DFT results

Within DFT-PBEsol, RhKBr<sub>6</sub> in R-3, No. 148 is found to have a C<sub>11</sub> of 19.24 GPa, a C<sub>12</sub> of 26.10 GPa, a C<sub>13</sub> of 17.99 GPa, a C<sub>33</sub> of 36.33 GPa and a C<sub>44</sub> of 11.91 GPa. Within SevenNet-l3i5 (machine-learned potential), Nb<sub>9</sub>Mo in P4/mmm, No. 123 is found to have a C<sub>11</sub> of 233.3 GPa, a C<sub>12</sub> of 155.5 GPa, a C<sub>13</sub> of 152.1 GPa, a C<sub>33</sub> of 230.1 GPa and a C<sub>44</sub> of -5.22 GPa. Mo6AlSi in P4/mmm was studied in DFT-PBEsol (remark: doubtful: the cell is unstable against strain in DFT), where its C<sub>11</sub> equals 211.8 GPa, its C<sub>12</sub> equals 284.1 GPa, its C<sub>13</sub> equals 221.8 GPa, its C<sub>33</sub> equals 274.6 GPa and its C<sub>44</sub> equals 60.65 GPa. ZnHg<sub>2</sub>PbTe<sub>4</sub> in I-4, No. 82 was studied in MACE-MPA-0 (machine-learned potential), where its C<sub>11</sub> equals 39.48 GPa, its C<sub>12</sub> equals 29.19 GPa, its C<sub>13</sub> equals 29.35 GPa, its C<sub>33</sub> equals 39.01 GPa and its C<sub>44</sub> equals -0.43 GPa. TaK<sub>3</sub>Se<sub>4</sub> in I-42m, No. 121 was studied in DFT-r2SCAN, where its C<sub>11</sub> equals 21.01 GPa, its C<sub>12</sub> equals 13.15 GPa, its C<sub>13</sub> equals 13.88 GPa, its C<sub>33</sub> equals 18.34 GPa and its C<sub>44</sub> equals 0.09 GPa. Within PET-OMat-S (machine-learned potential), Sn<sub>2</sub>AgAuCu in P3m1, No. 156 (remark: doubtful: the cell is unstable against strain in DFT) is found to have a C<sub>11</sub> of 66.93 GPa, a C<sub>12</sub> of 79.84 GPa, a C<sub>13</sub> of 57.86 GPa, a C<sub>33</sub> of 117.3 GPa and a C<sub>44</sub> of 4.94 GPa. Within HSEsol, Fe3Si in Fm-3m (remark: doubtful: the run may have ended in a false, metastable or unconverged electronic or spin state) is found to have a C<sub>11</sub> of -95.85 GPa, a C<sub>12</sub> of 382.5 GPa and a C<sub>44</sub> of -215.8 GPa. As measured, it has a C11 of 232 GPa (single crystal, 293 K, ultrasonic), a C12 of 156 GPa (single crystal, 293 K, ultrasonic) and a C44 of 135.55 GPa (DO3). NiFe<sub>5</sub>Re in R3m, No. 160 was studied in MACE-MPA-0 (machine-learned potential), where its C<sub>11</sub> equals 252.5 GPa, its C<sub>12</sub> equals 127.6 GPa, its C<sub>13</sub> equals 63.66 GPa, its C<sub>33</sub> equals 241.2 GPa and its C<sub>44</sub> equals 28.85 GPa. Within SevenNet-0 (machine-learned potential), SnCd<sub>3</sub>O in Pm-3m, No. 221 is found to have a C<sub>11</sub> of 82.61 GPa, a C<sub>12</sub> of 63.15 GPa and a C<sub>44</sub> of -2.40 GPa. Within PET-MAD-S 1.6 (machine-learned potential), HgPbS<sub>2</sub> in I-42d, No. 122 is found to have a C<sub>11</sub> of 100.3 GPa, a C<sub>12</sub> of 60.29 GPa, a C<sub>13</sub> of 33.54 GPa, a C<sub>33</sub> of 25.03 GPa and a C<sub>44</sub> of 6.26 GPa. RbBrF<sub>6</sub> in R-3m, No. 166 (using the CsBrF<sub>6</sub> cell parameters) was studied in DFT (LDA), where its C<sub>11</sub> equals 28.30 GPa, its C<sub>12</sub> equals 12.97 GPa, its C<sub>13</sub> equals 7.86 GPa, its C<sub>33</sub> equals 31.21 GPa and its C<sub>44</sub> equals 0.28 GPa. Au2AlBO4 in I-4 was studied in SevenNet-l3i5 (machine-learned potential), where its C<sub>11</sub> equals 204.0 GPa, its C<sub>12</sub> equals 148.5 GPa, its C<sub>13</sub> equals 142.9 GPa, its C<sub>33</sub> equals 211.0 GPa and its C<sub>44</sub> equals 27.33 GPa. CdBaNaAs in P4/nmm, No. 129 (using the NaBaCdSb cell parameters) was studied in DFT-PBEsol, where its C<sub>11</sub> equals 25.10 GPa, its C<sub>12</sub> equals 19.66 GPa, its C<sub>13</sub> equals 9.47 GPa, its C<sub>33</sub> equals 22.15 GPa and its C<sub>44</sub> equals 7.11 GPa. Within SevenNet-0 (machine-learned potential), Zr<sub>3</sub>S in P6<sub>3</sub>22, No. 182 (remark: doubtful: it relaxed to a cell whose proportions differ from the given one's by over 8%) is found to have a C<sub>11</sub> of 34.33 GPa, a C<sub>12</sub> of 169.9 GPa, a C<sub>13</sub> of 94.62 GPa, a C<sub>33</sub> of 176.7 GPa and a C<sub>44</sub> of 30.67 GPa. Cs2I3BrF2 in I4mm was studied in DFT-r2SCAN, where its C<sub>11</sub> equals 17.70 GPa, its C<sub>12</sub> equals 9.13 GPa, its C<sub>13</sub> equals 6.88 GPa, its C<sub>33</sub> equals 50.23 GPa and its C<sub>44</sub> equals -0.16 GPa. Within PET-MAD-S 1.6 (machine-learned potential), CuTeAsSe in R3m, No. 160 is found to have a C<sub>11</sub> of 64.46 GPa, a C<sub>12</sub> of 67.98 GPa, a C<sub>13</sub> of 23.14 GPa, a C<sub>33</sub> of 58.86 GPa and a C<sub>44</sub> of 9.98 GPa.